First-principles data

N12 run on HfWSi in Pnma, Sn substituting for Si, 1 in 8 (remark: doubtful: it includes the strain energy of another functional's geometry) finished: energy of substitution = 2.35 eV
r2SCAN run on Sr2TiAlO6 in Fm-3m, neutral Ti vacancy, 40-atom cell finished: mean radial shift ⟨Δr⟩ of the defect's first neighbours (negative if inward) = 0.098 angstrom, maximum host-atom displacement Δr_max = 0.149 angstrom
PET-OMat-S (machine-learned potential) run on Cu9GaAl2 in P4/mmm, Cd substituting for Al, 1 in 8 finished: energy of substitution = 1.06 eV
LDA run on Ga5AlP4As2 in Pm, nitrogen substitutional on phosphorus (N_P) (site 1 of 4), 1 out of 8 (remark: doubtful: it includes the strain energy of another functional's geometry) finished: energy of substitution = 0.75 eV
HSE06 run on Ir2Si in Pnma, (100) slab, film thickness 7.9 Å finished: density of states N(E) averaged over approximately E_F ± 0.2 eV = 0.414 states/eV per atom
rev-vdW-DF2 run on Ti4IrRh in P4/mmm, (101) slab, film thickness 11.6 Å finished: workfunction = 3.36 eV
r2SCAN run on IrPTe in Pmn2_1, (010) slab, film thickness 19.6 Å finished: workfunction = 4.87 eV
PBEsol run on TiSiC2 in Pmc21, (010) surface, 11.9 Å film finished: calculated VBM–CBM gap = 0.00 eV